Computed values

When BKN2Na2 (I4/mmm, No. 139) is calculated with DFT-HSE06, the computed Eg (direct) is 3.57 eV.